bare Ru(0001) compared with bare amorphous HfO2, initial uptake of bis(cyclopentadienyl)ruthenium with no inhibitor, under 10 Pa of precursor; transition-state theory on optB88-vdW//r2SCAN+rVV10 (no better than guessing on published processes) (remark: r2SCAN+rVV10 missed its lab check on sticking probabilities; first steps on ideal surfaces, not a film's selectivity; one patch of a glass that a learned potential made; the limits are for a further step that takes 1 s or no time; this approach missed its lab check on selectivity; uptake on Ru(0001) may be too high; uptake on bare HfO2 is rough); log10(r_Ru(0001) / r_bare HfO2), lower limit, at 250 °C 9.7; log10(r_Ru(0001) / r_bare HfO2), lower limit, at 350 °C 8.7; upper limit of log10 of the uptake rate on Ru(0001) over that on bare HfO2 at 250 °C 11.0; upper limit of log10 of the uptake rate on Ru(0001) over that on bare HfO2 at 350 °C 12.0